Computed values

[RPBE ΔSCF on r2SCAN+rVV10 geometries] clean C54-TiSi2(001), surface Ti atom (bonded to H and 8 Si, and to P of the adsorbate; level with the adsorbate-free surface's top heavy atom) beside reacted PH3 (split into PH2 (on Si and Ti) and H (on Si and Ti)), adsorbed at a surface density of 0.64 × 10¹⁴ per cm² (remark: its lab check passed, but had no case like this; the thin slab distorts; the surface is metastable, as it has a lower form; its calibration, in a metal, may not carry over; other products may be lower): Ti 2p3/2 core-electron binding energy (CEBE) from EF on a scale anchored to one measured line = 453.85 eV